First-principles data

Compound, Symmetry, Functional, Mean Bader charge (Y) [e], Mean Bader charge (Mg) [e], Mean Bader charge (Rh) [e]
YMg5Rh2, "Immm, orthorhombic", DFT (r2SCAN), 1.66, 1.28, -4.04